Simulation summary

The (0 0 1) surface plane of tetragonal MgPt2Au (space group P4/nmm) was studied in r2SCAN meta-GGA, where its surface formation energy equals 1.11 J/m2.
The (111) surface of ThBi (space group Pm-3m) was studied in DFT (PBE), where its surface formation energy equals 0.77 J/m2.
Within DFT (PBE), the (0 1 1) surface plane of MnP-type WP is found to have a surface formation energy of 1.59 J/m2.
Within r2SCAN+rVV10, the (0001) surface plane of trigonal Pb2SnO6 (space group P-31m) is found to have a surface formation energy of 0.18 J/m2.
Within r2SCAN+rVV10, the (10-11) surface plane of hexagonal Ca3CrN3H (space group P63/m) (spin-paired calculation) is found to have a surface formation energy of 1.35 J/m2.
The (100) surface of L10 NiZn (space group P4/mmm) (no spin) was studied in DFT (PBE), where its surface formation energy equals 1.72 J/m2.
Within optB86b-vdW, the (1 0 1) surface plane of tetragonal Cu2CdI4 (space group I-42m) is found to have a surface formation energy of 0.23 J/m2.
Within r2SCAN+rVV10, the (310) surface of Pd3ThTe4 (space group Pm-3n) is found to have a surface formation energy of 0.60 J/m2.
The (0001) surface plane of hexagonal Li2AcRh3 (space group P6/mmm) (alternative slab cut) was studied in r2SCAN meta-GGA, where its surface formation energy equals 1.58 J/m2.
Within r2SCAN meta-GGA, the (11-21) surface plane of hexagonal La3Mg3Ni2Ag (space group P-62m) (spin-paired calculation) is found to have a surface formation energy of 0.88 J/m2.
Within r2SCAN meta-GGA, the (0 1 0) surface plane of orthorhombic BaScSnS (space group Cmcm) is found to have a surface formation energy of 0.32 J/m2.
Within DFT (PBE), the (1 1 1) surface plane of cubic ZrCu2Cd (space group Fm-3m) is found to have a surface formation energy of 1.52 J/m2.